First-principles data

Compound, Symmetry, Method, Calculated band gap [eV]
cubic AgMn4S8, F-43m, HSE06, 0.00